First-principles data

At the LAK on r²SCAN geometries level, an O atom (bonded to 2 In and 1 Zn; 3.93 Å from the defect) at interstitial H (charge -1; as H on metal; nearest metals In at 1.9 Å, In at 2.1 Å, Ga at 3.1 Å, Zn at 3.3 Å and Zn at 3.5 Å) in InGaZnO4 in a low-density amorphous state at 5.24 g/cm³ (remark: such values missed their lab check; a learned potential made the glass; usually not the lowest form at this charge) shows a quadrupole coupling C_Q of ¹⁷O of 5.91 MHz.